Calculated properties

Calculations on perovskite CaTiO3 ((111) film at -2% biaxial strain, space group P21/c, pseudocubic axes a ≤ b ≤ c, single domain at 0 K and fixed strain) with PBEsol (remark: the same calculation in r2SCAN+rVV10 missed its lab check; r2SCAN+rVV10 overestimates undoped CaTiO3's permittivity) yield a large-signal out-of-plane permittivity over ±1 MV/cm of 180, a change in out-of-plane polarization from 0 to 1 MV/cm of 15.83 μC/cm2 and an out-of-plane Wst at 1 MV/cm of 6.63 J/cm³.
With r²SCAN+rVV10 with PBEsol's Born charges and ε∞, we obtain for perovskite-type CaTiO3 ((001) film clamped to the lattice of SrVO3, space group P21/m, pseudocubic axes a ≤ b, single domain at 0 K and fixed strain) (remark: this method missed its lab check; r2SCAN+rVV10 overestimates undoped CaTiO3's permittivity) a large-signal out-of-plane permittivity over ±1 MV/cm of 178, a change in out-of-plane polarization from 0 to 1 MV/cm of 15.71 μC/cm2 and an out-of-plane Wst at 1 MV/cm of 5.76 J/cm³.
With PBEsol, we obtain for rutile TiO2 with 3 Sc for Ti and 1 interstitial Sc in 16 formula units (lowest arrangement found, stress-free, space group P1, the ideal rutile cell's axes a ≤ b, single domain at 0 K and fixed strain) (remark: the same calculation in r2SCAN+rVV10 missed its lab check; the rutile cell can't hold a distortion that may lower it; undoped rutile TiO2 comes out much too soft) a c-axis relative permittivity between −1 and +1 MV/cm of 60.8, a field-induced polarization at 1 MV/cm along c (stiffer field polarity) of 5.26 μC/cm2, a Wst at 1 MV/cm (along c, stiffer sense) of 2.62 J/cm³, a field-induced polarisation along c at 1 MV/cm, softer sense of 5.33 μC/cm2 and a c-axis energy storage density (ESD) at 1 MV/cm for the softer polarity of 2.67 J/cm³.
With LDA, we obtain for perovskite-type LaScO3 (monodomain P21/m phase under -3% (001) epitaxial strain, pseudocubic axes chosen so that a ≤ b, 0 K, lattice vectors fixed) (remark: not checked against measurements) a large-signal out-of-plane permittivity over ±1 MV/cm of 34.8, a change in out-of-plane polarization from 0 to 1 MV/cm of 2.99 μC/cm2 and an out-of-plane Wst at 1 MV/cm of 1.51 J/cm³.
Calculations on a (001) superlattice of perovskite SrTiO3 and BaZrO3 (2 and 2 cation planes in turn, stress-free, space group Pc, pseudocubic axes a ≤ b, single domain at 0 K and fixed strain) with LDA (remark: the same calculation in r2SCAN+rVV10 missed its lab check; the cell is polar, so this may be a frozen ferroelectric's response; omits the quantum motion that keeps real SrTiO3 non-polar) yield an εr (E ⊥ layers, between ±1 MV/cm) of 49.3, a polarization induced by 1 MV/cm (normal to the layers, in the stiffer sense) of 4.18 μC/cm², an energy density stored at 1 MV/cm (normal to the layers, in the stiffer sense) of 2.07 J/cm³, a polarization induced by 1 MV/cm (normal to the layers, in the softer sense) of 4.37 μC/cm² and an energy density stored at 1 MV/cm (normal to the layers, in the softer sense) of 2.19 J/cm³.
With LDA, we obtain for rutile-type TiO2 ((101) film strained 50% of the way to the lattice of SnO2, space group P1, the ideal rutile cell's axes, single domain at 0 K and fixed strain) (remark: the same calculation in r2SCAN+rVV10 missed its lab check; its symmetry isn't settled; undoped rutile TiO2 comes out much too soft) a large-signal out-of-plane permittivity over ±1 MV/cm of 330, an out-of-plane induced polarization at 1 MV/cm (stiffer sense) of 29.17 μC/cm2 and a capacitive energy density at 1 MV/cm (E ⊥ film plane, stiffer bias direction) of 9.24 J/cm³.
Calculations on perovskite-type SrSnO3 (+3% biaxial strain in the (001) film plane, Pnma symmetry, pseudocubic axes a ≤ b, one domain, cell shape and volume fixed, 0 K) with PBEsol (remark: not checked against measurements) yield a large-signal out-of-plane permittivity over ±1 MV/cm of 16.9, a change in out-of-plane polarization from 0 to 1 MV/cm of 1.41 μC/cm2 and an out-of-plane Wst at 1 MV/cm of 0.70 J/cm³.
With LDA, we obtain for rutile-type TiO2 ((100) film at -0.5% biaxial strain, space group Pnnm, the ideal rutile cell's axes, single domain at 0 K and fixed strain) (remark: the same calculation in r2SCAN+rVV10 missed its lab check; undoped rutile TiO2 comes out much too soft) a large-signal out-of-plane permittivity over ±1 MV/cm of 170, a change in out-of-plane polarization from 0 to 1 MV/cm of 15.00 μC/cm2 and an out-of-plane Wst at 1 MV/cm of 7.07 J/cm³.
With LDA, we obtain for perovskite BaTiO3 with 1 Ga for Ti and 1 F for O in 8 formula units (lowest arrangement found, stress-free, space group Cm, pseudocubic axes a ≤ b ≤ c, single domain at 0 K and fixed strain) (remark: the same calculation in r2SCAN+rVV10 missed its lab check; seems to include a switch that may be irreversible; the cell is polar, so this may be a frozen ferroelectric's response) a b-axis relative permittivity between −1 and +1 MV/cm of 157, a P_ind along b (E = 1 MV/cm, stiffer sense) of 9.90 μC/cm2, an energy storage density at 1 MV/cm along b, in the stiffer direction of 3.64 J/cm³, a b-axis polarization induced by a 1 MV/cm field of the softer polarity of 17.71 μC/cm2 and an energy stored per unit volume in a 1 MV/cm field along the softer of the ±b directions of 3.76 J/cm³.
With r²SCAN+rVV10 with PBEsol's Born charges and ε∞, we obtain for anatase TiO2 with 3 Ti replaced by Ga plus 1 Ga interstitial per 12 f.u. (lowest-energy configuration found, relaxed to zero stress, space group P1, parent anatase axes with a ≤ b, single domain at 0 K and constant strain) (remark: this method missed its lab check) a relative permittivity εr in the a direction from the D–E chord between ±1 MV/cm of 46.5, a change in a-axis polarization from 0 to 1 MV/cm for the field polarity with the smaller response of 3.86 μC/cm2, a stored energy density at 1 MV/cm along a (stiffer field polarity) of 1.87 J/cm³, a P(1 MV/cm) − P(0) along a in the softer sense of 4.20 μC/cm2 and an energy stored per unit volume at 1 MV/cm along a, in the more easily polarised sense of 2.07 J/cm³.
With PBEsol, we obtain for rutile TiO2 with 4 Y for Ti and 2 O vacancies in 8 formula units (lowest arrangement found, stress-free, space group P1, the ideal rutile cell's axes a ≤ b, single domain at 0 K and fixed strain) (remark: the same calculation in r2SCAN+rVV10 missed its lab check; the rutile cell is probably only metastable; undoped rutile TiO2 comes out much too soft) a c-axis relative permittivity between −1 and +1 MV/cm of 19.8, an induced polarization along c at 1 MV/cm of 1.67 μC/cm2 and an ESD at 1 MV/cm along c of 0.83 J/cm³.
With PBEsol, we obtain for rutile TiO2 with 2 Al for Ti and 1 O vacancy in 8 formula units (lowest arrangement found, (100) film at -2% biaxial strain, space group P1, the ideal rutile cell's axes, single domain at 0 K and fixed strain) (remark: the same calculation in r2SCAN+rVV10 missed its lab check; undoped rutile TiO2 comes out much too soft) a large-signal out-of-plane permittivity over ±1 MV/cm of 30.8, an out-of-plane induced polarization at 1 MV/cm (stiffer sense) of 2.56 μC/cm2 and a capacitive energy density at 1 MV/cm (E ⊥ film plane, stiffer bias direction) of 1.26 J/cm³.
With r²SCAN+rVV10 with PBEsol's Born charges and ε∞, we obtain for perovskite BaTiO3 ((001) film clamped to the lattice of SrMoO3, space group Cm, pseudocubic axes a ≤ b, single domain at 0 K and fixed strain) (remark: this method missed its lab check; the cell is polar, so this may be a frozen ferroelectric's response) a large-signal out-of-plane permittivity over ±1 MV/cm of 28.1, an out-of-plane induced polarization at 1 MV/cm (stiffer sense) of 2.30 μC/cm2 and a capacitive energy density at 1 MV/cm (E ⊥ film plane, stiffer bias direction) of 1.13 J/cm³.
Calculations on Ti-site-substituted SrTiO3 in the perovskite structure (1 Hf per 4 f.u.) ((001) film, -3% biaxial strain, space group P4, pseudocubic axes with a ≤ b, single domain, T = 0 K, constant strain) with PBEsol (remark: the same calculation in r2SCAN+rVV10 missed its lab check; for one orientation of the dopants; the cell is polar, so this may be a frozen ferroelectric's response; omits the quantum motion that keeps real SrTiO3 non-polar) yield a large-signal out-of-plane permittivity over ±1 MV/cm of 41.1, an out-of-plane induced polarization at 1 MV/cm (stiffer sense) of 3.41 μC/cm2 and a capacitive energy density at 1 MV/cm (E ⊥ film plane, stiffer bias direction) of 1.68 J/cm³.
Calculations on anatase-type TiO2 with Ti-site co-doping by 1 Zn and 1 W per 8 formula units (space group P-42m, lowest-energy configuration sampled, fully relaxed at zero pressure, a ≤ b in the parent anatase frame, single domain, strain held fixed, 0 K) with LDA (remark: the same calculation in r2SCAN+rVV10 missed its lab check) yield a b-axis relative permittivity between −1 and +1 MV/cm of 43.6, an induced polarisation along the b axis at 1 MV/cm of 3.77 μC/cm2 and a dielectric energy density at an applied field of 1 MV/cm in the b direction of 1.88 J/cm³.
With LDA, we obtain for perovskite SrTiO3 with 5 Hf for Ti in 8 formula units (one quasi-random cell, stress-free, space group P1, pseudocubic axes a ≤ b ≤ c, single domain at 0 K and fixed strain) (remark: not checked against measurements; the cell is polar, so this may be a frozen ferroelectric's response; omits the quantum motion that keeps real SrTiO3 non-polar) a c-axis relative permittivity between −1 and +1 MV/cm of 50.3, a field-induced polarization at 1 MV/cm along c (stiffer field polarity) of 4.34 μC/cm2, a Wst at 1 MV/cm (along c, stiffer sense) of 2.15 J/cm³, a field-induced polarisation along c at 1 MV/cm, softer sense of 4.39 μC/cm2 and a c-axis energy storage density (ESD) at 1 MV/cm for the softer polarity of 2.19 J/cm³.
With r²SCAN+rVV10 with PBEsol's Born charges and ε∞, we obtain for Ge-doped rutile TiO2 (6 Ge replacing Ti in 8 formula units) (one quasi-random cell, stress-free, space group Imm2, the ideal rutile cell's axes a ≤ b, single domain at 0 K and fixed strain) (remark: this method missed its lab check; undoped rutile TiO2 comes out much too soft) a b-axis relative permittivity between −1 and +1 MV/cm of 41.9, an induced polarisation along the b axis at 1 MV/cm of 3.62 μC/cm2 and a dielectric energy density at an applied field of 1 MV/cm in the b direction of 1.77 J/cm³.
With PBEsol, we obtain for Sn-doped rutile TiO2 (1 Sn replacing Ti in 8 formula units) (coherent (101) epitaxy on SnO2, film symmetry P1, undistorted rutile basis, one domain at 0 K with the strain frozen) (remark: the same calculation in r2SCAN+rVV10 missed its lab check; for one orientation of the dopants; the cell is polar, so this may be a frozen ferroelectric's response; undoped rutile TiO2 comes out much too soft) a large-signal out-of-plane permittivity over ±1 MV/cm of 104, an out-of-plane induced polarization at 1 MV/cm (stiffer sense) of 9.04 μC/cm2 and a capacitive energy density at 1 MV/cm (E ⊥ film plane, stiffer bias direction) of 4.49 J/cm³.
Calculations on a (111) superlattice of perovskite SrTiO3 and SrHfO3 (3 and 1 cation planes in turn, stress-free, space group P-1, pseudocubic axes a ≤ b ≤ c, single domain at 0 K and fixed strain) with PBEsol (remark: the same calculation in r2SCAN+rVV10 missed its lab check; omits the quantum motion that keeps real SrTiO3 non-polar) yield an εr (E ⊥ layers, between ±1 MV/cm) of 129, an induced dipole moment per unit volume perpendicular to the layers at 1 MV/cm of 11.37 μC/cm2 and a dielectric energy density under a field of 1 MV/cm applied normal to the layers of 5.48 J/cm³.
With LDA, we obtain for a (001) superlattice of rock-salt MgO and BeO (1 and 1 cation planes in turn, stress-free, space group P21, pseudocubic axes a ≤ b, single domain at 0 K and fixed strain) (remark: not checked against measurements; the rock-salt cell is probably only metastable; r2SCAN+rVV10 misses the rise in permittivity seen in real (Be,Mg)O films) an εr (E ⊥ layers, between ±1 MV/cm) of 7.57, an induced dipole moment per unit volume perpendicular to the layers at 1 MV/cm of 0.58 μC/cm2 and a dielectric energy density under a field of 1 MV/cm applied normal to the layers of 0.29 J/cm³.
Calculations on anatase TiO2 with 2 Sc for Ti and 1 O vacancy in 24 formula units (lowest arrangement found, stress-free, space group Pmm2, the ideal anatase cell's axes a ≤ b, single domain at 0 K and fixed strain) with LDA (remark: the same calculation in r2SCAN+rVV10 missed its lab check) yield a relative permittivity εr in the a direction from the D–E chord between ±1 MV/cm of 50.9, an induced polarization P_ind (1 MV/cm, E ∥ a) of 4.42 μC/cm2 and a dielectric energy density under a field of 1 MV/cm applied along a of 2.19 J/cm³.
With PBEsol, we obtain for TiO2:Al,F (rutile, 1 Al_Ti + 1 F_O in 8 f.u.) (most stable candidate in the search, -2% biaxially strained (110) layer with Cm symmetry, rutile prototype axes with b ≥ a, monodomain at 0 K with no strain relaxation) (remark: the same calculation in r2SCAN+rVV10 missed its lab check; the field probably drives it into or near another form; the cell is polar, so this may be a frozen ferroelectric's response; undoped rutile TiO2 comes out much too soft) a large-signal out-of-plane permittivity over ±1 MV/cm of 93.9, an out-of-plane induced polarization at 1 MV/cm (stiffer sense) of 5.42 μC/cm2 and a capacitive energy density at 1 MV/cm (E ⊥ film plane, stiffer bias direction) of 2.51 J/cm³.
With PBEsol, we obtain for Hf-doped rutile TiO2 (1 Hf replacing Ti in 8 formula units) ((001) layer, -2% equibiaxial strain, C2/m monodomain, rutile aristotype axes a ≤ b, constant-strain conditions at 0 K) (remark: the same calculation in r2SCAN+rVV10 missed its lab check; undoped rutile TiO2 comes out much too soft) a large-signal out-of-plane permittivity over ±1 MV/cm of 262, a change in out-of-plane polarization from 0 to 1 MV/cm of 23.13 μC/cm2 and an out-of-plane Wst at 1 MV/cm of 9.55 J/cm³.
With PBEsol, we obtain for anatase-phase TiO2 with 1 Zn substituted for Ti and 2 H inserted interstitially in a cell of 8 formula units (lowest-energy configuration found, relaxed to zero stress, space group P1, parent anatase axes with a ≤ b, single domain at 0 K and constant strain) (remark: the same calculation in r2SCAN+rVV10 missed its lab check) a relative permittivity εr in the a direction from the D–E chord between ±1 MV/cm of 64.4, a change in a-axis polarization from 0 to 1 MV/cm for the field polarity with the smaller response of 5.55 μC/cm2, a stored energy density at 1 MV/cm along a (stiffer field polarity) of 2.62 J/cm³, a P(1 MV/cm) − P(0) along a in the softer sense of 5.67 μC/cm2 and an energy stored per unit volume at 1 MV/cm along a, in the more easily polarised sense of 2.68 J/cm³.
With PBEsol, we obtain for Si-doped rutile TiO2 (1 Si replacing Ti in 8 formula units) ((101) film commensurately strained to IrO2, P-1 symmetry, axes in the ideal rutile setting, single-domain response at constant strain and 0 K) (remark: the same calculation in r2SCAN+rVV10 missed its lab check; undoped rutile TiO2 comes out much too soft) a large-signal out-of-plane permittivity over ±1 MV/cm of 129, a change in out-of-plane polarization from 0 to 1 MV/cm of 11.32 μC/cm2 and an out-of-plane Wst at 1 MV/cm of 5.37 J/cm³.
Calculations on a (100) superlattice of rutile TiO2 and ZrO2 (5 and 1 cation planes in turn, stress-free, space group P2, the ideal rutile cell's axes, single domain at 0 K and fixed strain) with LDA (remark: the same calculation in r2SCAN+rVV10 missed its lab check; the rutile cell can't hold a distortion that may lower it; functionals disagree on how polar it is; the cell is polar, so this may be a frozen ferroelectric's response; its symmetry isn't settled; undoped rutile TiO2 comes out much too soft) yield an εr (E ⊥ layers, between ±1 MV/cm) of 121, an induced dipole moment per unit volume perpendicular to the layers at 1 MV/cm of 10.61 μC/cm2 and a dielectric energy density under a field of 1 MV/cm applied normal to the layers of 5.23 J/cm³.
Calculations on rutile-type TiO2 with 1 La and 1 Ta substituted on the Ti sublattice per 8-formula-unit cell (lowest-energy arrangement identified, unstressed, P1, a ≤ b in the ideal rutile setting, single-domain constant-strain response at 0 K) with PBEsol (remark: the same calculation in r2SCAN+rVV10 missed its lab check; the rutile cell is partly reconstructed; the cell is polar, so this may be a frozen ferroelectric's response; undoped rutile TiO2 comes out much too soft) yield a c-axis relative permittivity between −1 and +1 MV/cm of 43.6, a field-induced polarization at 1 MV/cm along c (stiffer field polarity) of 3.65 μC/cm2, a Wst at 1 MV/cm (along c, stiffer sense) of 1.80 J/cm³, a field-induced polarisation along c at 1 MV/cm, softer sense of 3.89 μC/cm2 and a c-axis energy storage density (ESD) at 1 MV/cm for the softer polarity of 1.95 J/cm³.
Calculations on a rutile-type TiO2–ZrO2 superlattice with (100) interfaces (1 and 1 cation planes in turn, stress-free, space group Cmc21, the ideal rutile cell's axes, single domain at 0 K and fixed strain) with r²SCAN+rVV10 with PBEsol's Born charges and ε∞ (remark: this method missed its lab check; the cell is polar, so this may be a frozen ferroelectric's response; undoped rutile TiO2 comes out much too soft) yield an εr (E ⊥ layers, between ±1 MV/cm) of 42.1, an induced dipole moment per unit volume perpendicular to the layers at 1 MV/cm of 3.64 μC/cm2 and a dielectric energy density under a field of 1 MV/cm applied normal to the layers of 1.81 J/cm³.
Calculations on perovskite-type GdScO3 ((001) film at +3% biaxial strain, space group Cc, pseudocubic axes a ≤ b, single domain at 0 K and fixed strain) with PBEsol (remark: not checked against measurements) yield a large-signal out-of-plane permittivity over ±1 MV/cm of 18.7, an out-of-plane induced polarization at 1 MV/cm (stiffer sense) of 1.57 μC/cm2 and a capacitive energy density at 1 MV/cm (E ⊥ film plane, stiffer bias direction) of 0.78 J/cm³.
Calculations on rutile TiO2 with 2 Al for Ti and 1 O vacancy in 16 formula units (lowest arrangement found, (110) film strained 50% of the way to the lattice of MoO2, space group Cm, the ideal rutile cell's axes a ≤ b, single domain at 0 K and fixed strain) with r²SCAN+rVV10 with PBEsol's Born charges and ε∞ (remark: this method missed its lab check; the rutile cell can't hold a distortion that may lower it; for one orientation of the dopants; the cell is polar, so this may be a frozen ferroelectric's response; undoped rutile TiO2 comes out much too soft) yield a large-signal out-of-plane permittivity over ±1 MV/cm of 59.0, an out-of-plane induced polarization at 1 MV/cm (stiffer sense) of 5.11 μC/cm2 and a capacitive energy density at 1 MV/cm (E ⊥ film plane, stiffer bias direction) of 2.50 J/cm³.
With r²SCAN+rVV10 with PBEsol's Born charges and ε∞, we obtain for anatase-phase TiO2 with 1 Ti replaced by Nd and 1 O replaced by F in a cell of 8 formula units (lowest-energy configuration found, relaxed at zero stress, space group Cm, ideal anatase axes a ≤ b, single domain, clamped, 0 K) (remark: this method missed its lab check; the cell is polar, so this may be a frozen ferroelectric's response; its symmetry isn't settled) a b-axis relative permittivity between −1 and +1 MV/cm of 104, an induced polarisation along the b axis at 1 MV/cm of 9.12 μC/cm2 and a dielectric energy density at an applied field of 1 MV/cm in the b direction of 3.69 J/cm³.
Calculations on perovskite NdGaO3 (stress-free, space group Pnma, pseudocubic axes a ≤ b ≤ c, single domain at 0 K and fixed strain) with PBEsol (remark: not checked against measurements) yield a c-axis relative permittivity between −1 and +1 MV/cm of 20.9, an induced polarization along c at 1 MV/cm of 1.76 μC/cm2 and an ESD at 1 MV/cm along c of 0.88 J/cm³.